First-principles data

the reaction CH3C(CH2)N* → CH2C(CH2)N* + H* on Ni/Si-terminated NiSi(010) (axes b < a < c) | harmonic transition-state theory on RPBE//rev-vdW-DF2 | log10(kf/s⁻¹) at 200 °C 5.1 | log10(kf/s⁻¹) at 300 °C 6.4 | log10(kf/s⁻¹) at 400 °C 7.2 | log10 of the reverse rate constant in s⁻¹ at 300 °C, per site at unit coverages 6.4
rock salt ZnO with Na on 4.17% of the cation sites and Y on 4.17% of the cation sites, stress-free, one quasi-random Zn44Na2Y2O48 cell | r2SCAN+rVV10 | average volume per cation 19.77 Å³
adsorbate-free Ge(100) reconstructed p(2×2) with buckled dimers, reaction TiCl3* → TiCl2* + Cl* (further dissociation; following TiCl4 → TiCl3* + Cl*; the grafted Ti is bonded to two Ge of the surface), 1.28 nm² cell | rev-vdW-DF2//r2SCAN+rVV10 (remark: not checked against measurements; a spin crossing wasn't calculated; a state may be no true minimum) | backward reaction barrier 0.30 eV
the aqueous cleavage of the Si-N bond of Si(NHSiH3)2(NH2)-NHSiH3 (a cluster model of silicon nitride) by H3PO4 with H3O⁺, 3 further explicit waters, etchant at 1 mol/L, its parts already together, an alternative to the lowest path found, associative path | ωB97M-V/C-PCM//B3LYP-D4 (remark: this method missed its lab check; rough, as a constrained structure stands in for a saddle; ωB97M-V's Si-N barriers are far below those from measured etch rates) | Gibbs free energy barrier at 25 °C (largest rise from the reactants or any preceding minimum) 47.9 kJ/mol
Nb on W's site beside C on Se's site in free-standing monolayer 2H-WSe2 | r2SCAN+rVV10 (remark: a lower bound, as the guest's own compounds aren't counted; not checked against measurements) | formation energy when neutral (W-rich, with Nb from bcc Nb and C from graphite) 1.40 eV | formation energy when neutral (Se-rich, with Nb from bcc Nb and C from graphite) 0.59 eV
HCOOH* → HCOO* + H* on Rh(111) at a MeCp precoverage of 1.9 nm⁻², 1.57 nm² cell | optB88-vdW//rev-vdW-DF2 (remark: the same calculation in rev-vdW-DF2 missed its lab check on clean surfaces' barriers) | activation barrier relative to the adsorbed reactant 0.19 eV | reverse reaction barrier with respect to separately adsorbed products 0.99 eV
bare (110)-oriented surface of rutile-structured TiO2, surface Ti atom (bonded to 5 O, and to O of the adsorbate; 1.3 Å below the adsorbate-free surface's top heavy atom; one of 2 alike) beside reacted acetic acid (split into C2H3O2 (on Ti) and H (on O)), coverage 0.87 per nm² | r2SCAN on r2SCAN+rVV10 geometries (remark: other products may be lower) | net Bader charge of the titanium atom in the ground state 2.34 e
C [Fd-3m], S on C's site next to S on C's site, charge 0, C2h but nearly D3d symmetry, local vibrational mode: the only one | HSE06 at r2SCAN's lattice | harmonic vibrational wavenumber 1400 cm⁻¹
gaseous Al(C5Me5), name: (pentamethylcyclopentadienyl)aluminium | binary-encounter-Bethe (BEB) theory on Hartree-Fock orbitals with an ωB97M-V threshold (remark: this method missed its lab check) | maximum total EI cross section 27.0 Å²
Al(CH3)2Cl* → Al(CH3)Cl* + CH3* step on a mixed Al/Rh-terminated RhAl(110) slab carrying 7.9 co-adsorbed CH3 per nm² beforehand, 1.01 nm² cell | RPBE//rev-vdW-DF2 (remark: it binds differently on the clean surface) | ΔETS relative to the clean surface (gas-phase reference for both) 4.47 eV
gas-phase reaction HfCp2Cl2 + cyclo[NHSiH2NHSiH2] → Hf(NHSiH2NHSiH2(cyclo[CHCHCHCHCH]))CpCl2, second reactant: a molecular model of a silazane ring of two Si; surface modeled: silicon nitride | r2SCAN-D4//ωB97X-D3(BJ) (remark: not checked against measurements; another of the model's groups binds in the highest saddle, which may lie too low; a structure keeps a stray imaginary mode; part of the path wasn't followed, so the barrier may be higher) | Δ‡H at 298 K (singlet PES, referenced to separated reactants) 66.2 kJ/mol
In-Ga-O in the amorphous phase (In:Ga at. ratio 2:1), Ga atom (bonded to 4 O; 3.90 Å from the defect) at interstitial H (charge -1; as H on metal; nearest metals In at 1.8 Å, In at 2.0 Å, In at 2.1 Å, Ga at 3.2 Å and In at 3.5 Å) | DFT-r2SCAN (remark: not checked against measurements; a learned potential made the glass; usually not the lowest form at this charge; without the cell's charged background, about 0.2 eV higher per unit of positive charge; with the core hole its sign may differ) | initial-state contribution to the Ga 1s binding energy shift from the average over Ga atoms in the defect-free film 0.20 eV | initial-state contribution to the Ga 1s binding energy shift, referenced to the same atom with no defect present 0.00 eV
inverse spinel Zn2SnO4 [P4122, No. 91], point defect Pd_i | DD-RSH-CAM (remark: a lower state may be missing; this method missed its lab check on levels) | zero-phonon line for electron capture in charge state +3 2.90 eV | reorganisation energy λ for electron capture by a centre of charge +3 1.44 eV | average phonon energy for electron capture in charge state +3 70 meV | classical CC-diagram barrier to nonradiative electron trapping by a defect of charge +3 0.37 eV | Eem (radiative e⁻ capture, initial charge +3) 1.46 eV | spectral width of the emission at T = 300 K (e⁻ capture, initial q = +3) 0.80 eV
amorphous mixed oxide of indium, gallium and zinc in the atomic proportions 5:1:6, O atom (bonded to 2 In and 2 Zn; 3.95 Å from the defect) at interstitial H (charge -1; as H on metal; nearest metals In at 1.8 Å, In at 1.9 Å, In at 2.8 Å, Ga at 3.1 Å and In at 3.5 Å) | DFT-r2SCAN (remark: not checked against measurements; a learned potential made the glass; usually not the lowest form at this charge; includes a lasting rearrangement of the glass; without the cell's charged background, about 0.2 eV higher per unit of positive charge; with the core hole its sign may differ) | initial-state contribution to the O 1s binding energy shift from the average over O atoms in the defect-free film 0.04 eV | initial-state contribution to the O 1s binding energy shift, referenced to the same atom with no defect present 0.04 eV
cation–anion co-doped tetragonal ZrO2 (P42/nmc) with La on 3.12% of cation sites and H on 1.56% of anion sites, stress-free, one quasi-random Zr31LaO63H cell | DFT-r2SCAN (remark: the same calculation in r2SCAN+rVV10 missed its lab check) | energy relative to the polar orthorhombic Pca2_1 phase 34.6 meV per formula unit
3C-SiC, point defect Cu_Si, 3C polytype, charge 0, spin 3/2, about Td symmetry, nucleus: Cu with 4 C at 2.01 Å, part of the defect and with the most spin | DFT-HSE06 (remark: transition-metal guests' couplings missed their lab check; much of the isotropic part may be the PAW potential's error; the orbital term is left out, and may be large) | ⁶³Cu HFC principal component of least magnitude -162 MHz | middle-magnitude principal ⁶³Cu HFCC -162 MHz | principal value of A(⁶³Cu) with the largest magnitude -162 MHz | core-polarization contribution to the isotropic hyperfine coupling constant of ⁶³Cu -41.5 MHz
amorphous mixed oxide of indium, gallium and zinc in the atomic proportions 2:1:2, O atom (bonded to 4 Zn; 3.59 Å from the defect) at an O vacancy (charge 0; the missing O was bonded to 1 Ga and 3 Zn; nearest metals Zn at 1.2 Å, Ga at 1.9 Å, Zn at 2.3 Å, Zn at 2.6 Å and Zn at 3.6 Å) | LAK on r2SCAN geometries (remark: such values missed their lab check; a learned potential made the glass) | ¹⁷O QCC (C_Q) -1.97 MHz
In-Ga-O in the amorphous phase (In:Ga at. ratio 3:1), 18 Ga atoms, defect-free, quenched sample 7 | HSE06 on r2SCAN geometries (remark: such values missed their lab check; a learned potential made the glass) | ⁷¹Ga C_Q magnitude averaged over all sites 16.8 MHz | average absolute ⁷¹Ga NQCC (C_Q) across the 10 sites bonded to 4 O atoms 14.9 MHz | average absolute ⁷¹Ga NQCC (C_Q) across the 6 sites bonded to 5 O atoms 21.1 MHz
surface-hydroxylated α-Al2O3(0001) with bridge-bonded OH at an areal density of 15.3 nm⁻², band of the bend of OH bonded to two Al (the highest in wavenumber of 3 such; one mode per cell) at the reacting site before the step O-SiMe3* + AlMe3 → O-AlMe2* + SiMe4 (earlier: SiMe3(NMe2) binds at O-H and loses NMe2 as HNMe2), 1.4 nm² cell | rev-vdW-DF2 (remark: such values missed their lab check in r2SCAN+rVV10) | ω_harm 946 cm⁻¹
alpha-CaF2, point defect V_Ca, net spin 1 μB at charge +1 and 0 μB at charge 0 | DD-r2SCAN | generalised configuration coordinate offset ΔQ between the +1 and 0 charge states 5.74 amu^½ Å | maximum displacement of any atom between the q = +1 and q = 0 geometries 1.06 Å
Si–N bond scission by NH4⁺/HF2⁻ in water for the Si(NH2)(OH)2-N(SiH3)2 cluster model of silicon nitride, 3 further explicit waters, etchant at 1 mol/L, its parts already together, associative path | PBE0-D3(BJ)/SMD//B3LYP-D4 (remark: this method missed its lab check) | Gibbs free energy of association of the separated reactants into the reactant complex at 25 °C -4.9 kJ/mol | Gibbs free energy of the first transition state (Si-F bond formation) relative to the separated reactants at 25 °C 24.9 kJ/mol | Gibbs free energy of the first intermediate (adduct) relative to the separated reactants at 25 °C -18.2 kJ/mol | ΔG of TS2 vs. separated reactants (Si–F formation, 25 °C) 22.9 kJ/mol | ΔG(IM2) relative to isolated reactants (adduct, T = 25 °C) -13.1 kJ/mol | G(TS3, H transfer) − G(isolated reactants) at 25 °C 5.2 kJ/mol
ZnInGaO4 [R3m, No. 160], point defect S_O, ordered model, (1 Ga + 3 Zn)-coordinated O site, neutral, 1e20 defects/cm³ | HSE06 (partly with r2SCAN force constants) + T-matrix and Boltzmann transport (remark: the same calculation in r2SCAN missed its lab check; the real, disordered material conducts heat much less well) | mean phonon-defect scattering rate τ⁻¹ at a frequency of 0.5 THz 0.0042 ns⁻¹ | mean phonon-defect scattering rate τ⁻¹ at a frequency of 1.5 THz 0.85 ns⁻¹
glassy CaMgSi2O6, reaction Mg-O + NH3 → Mg-NH2 + H-O of one molecule with one Mg-O bond, at one 2.19 Å bond picked as typical, with the attacked Mg bonded to 6 O, and the leaving O to 1 Si, 2 Mg and 1 Ca at angles of 93°, 113° and 138° to the bond | transition-state theory on r2SCAN+rVV10 (remark: not checked against measurements; a learned potential made the glass; other bonds change too; may be several orders of magnitude too high; the search is unsure in glasses with a metal; includes the molecule's move from another atom, where it may react more easily; no tunnelling or back reaction) | log10(k/s⁻¹) at 25 °C, with the molecule already next to the bond -18.1
a free-standing (101) film of 6 cation layers cut from tetragonal (P42/nmc) ZrO2, indexed on a 3.6 × 3.6 × 5.2 Å cell, with 2 H2O taken up on each face, doped with 1 Al for Zr and 1 interstitial H per 45 Å² cell, dopants in the outermost cation layer | one-shot HSE06 on r2SCAN+rVV10 orbitals and geometries (remark: not checked against measurements; sensitive to the arrangement of H; the k-mesh can miss a band edge) | IP (surface near the dopants) 7.72 eV | ionisation potential of the surface furthest from the dopants 7.43 eV | E_vac − E_CBM at the surface near the dopants 2.07 eV | far-side electron affinity 1.79 eV | calculated bandgap (counting any surface states) 5.64 eV
N2 adsorbed on hydroxylated β-Ga2O3(010), with 5.8 terminal OH and 5.8 bridging OH per nm², coverage 0.73 per nm², intact | HSE06-D3//r2SCAN+rVV10 (remark: not checked against measurements) | adsorption energy, defined as E(adsorbate/surface) − E(surface) − E(free adsorbate) -0.19 eV
one Cd atom on free-standing pristine monolayer 1T-HfS2, where it lands | r2SCAN+rVV10 (remark: this method missed its lab check) | magnitude of z relative to the sheet midplane 4.01 Å
β-Si3N4(0001) surface with 6.0 NH2 and 6.0 NH groups per nm², O atom (in a molecule with no bond to the surface; bonded to C; one of 6 alike) of intact adsorbed dicobalt hexacarbonyl tert-butylacetylene, coverage 0.67 per nm² | r2SCAN ΔSCF on r2SCAN+rVV10 geometries (remark: not checked against measurements; less sure, as electrons probably drifted into a level that the hole pulls down) | core-level O 1s binding-energy shift (relative to O bonded to C in gaseous CCTBA) -1.01 eV | final-state (screening) part of the O 1s shift (relative to O bonded to C in gaseous CCTBA) -0.79 eV
reactant complex of the gas-phase ligand exchange Ti(N(CH3)2)4 + BCl3 → Ti(N(CH3)2)3Cl + BCl2N(CH3)2, singlet | ωB97X-D3(BJ) | d(B–N) for the bond formed by the reaction 1.53 Å | Mayer bond order (MBO) of the B–N bond created during the reaction 0.94
In-Zn-O in the amorphous phase (In:Zn at. ratio 1:2), O atom (bonded to 1 In and 3 Zn at 1.96 to 2.16 Å), defect-free, quenched sample 5 | HSE06 on r2SCAN geometries (remark: such values missed their lab check; a learned potential made the glass) | ¹⁷O QCC (C_Q) 0.84 MHz
WN [Pm-3m, No. 221], point defect Rh_N, rich limits set by the pure elements or spontaneous vacancies, ignoring other compounds | PBEsol on r2SCAN geometries (remark: not checked against measurements) | solution energy of Rh under W-rich conditions, relative to bulk Rh 2.73 eV | solution energy of Rh under N-rich conditions, relative to bulk Rh 3.82 eV
HfSiO4 [I41/amd], B on Si's site next to Ti on Hf's site, in its lowest form at each charge | DFT-HSE06 (remark: the pair may not be bound; not checked against measurements) | ΔV_rel (q = -3, EF = EV) 1.9 Å³ | defect relaxation volume in charge state -3 at EF = E_CBM -9.9 Å³
amorphous In-Ga-Zn oxide (In:Ga:Zn = 1:2:1), In atom (bonded to 5 O; 3.75 Å from the defect) at an O vacancy (charge 0; the missing O was bonded to 2 In and 1 Ga; nearest metals Zn at 1.5 Å, Ga at 1.8 Å, In at 2.2 Å, In at 2.4 Å and In at 3.7 Å) | LAK on r2SCAN geometries (remark: such values missed their lab check, which had only other elements; a learned potential made the glass) | indium-115 quadrupolar coupling C_Q -179 MHz